DFT results

[r2SCAN+rVV10] Al2SbAs (P-4m2, No. 115), Ag-on-Al substitution, ordered phase of the alloy: r_min(Ag–As), charge state q = -1 = 2.56 Å, displacement of Ag from the lattice site in charge state -1 = 0.13 Å, r_min(Ag–As), charge state q = -2 = 2.55 Å, displacement of Ag from the lattice site in charge state -2 = 0.13 Å